Calculated properties

formula	system	theory	remark	log10[uptake rate on Ir(111) / uptake rate on SiO2] at 250 °C	log10[uptake rate on Ir(111) / uptake rate on SiO2] at 400 °C	log10[uptake rate on Ir(111) / uptake rate on SiO2] at 550 °C
clean iridium (111) versus OH-terminated amorphous SiO2 (4.1 OH/nm²)	initial uptake of MoCl5 with no inhibitor, partial pressure of the precursor: 10 Pa	transition-state theory on rev-vdW-DF2//r2SCAN+rVV10 (no better than guessing on published processes)	this method missed its lab check on sticking probabilities; first steps on ideal surfaces, not a film's selectivity; one patch of a glass that a learned potential made; the slab has a lower form; this approach missed its lab check on selectivity; uptake on Ir(111) may be too high; uptake on SiO2 may be too low	2.0	2.5	2.8